formula  symmetry  theory  remark  maximum zone-center phonon frequency (no LO-TO splitting) [cm⁻¹]
ScSn2TaO6  Amm2  MACE-MPA-0 (machine-learned potential)  without LO-TO splitting  667
Zn3STe2  P3m1  PBE  without LO-TO splitting  289
tetragonal VWO$_{5}$  I4mm  PET-OMAD-S (machine-learned potential)  without LO-TO splitting  965
NiB  P63/mmc  PBEsol  without LO-TO splitting  1017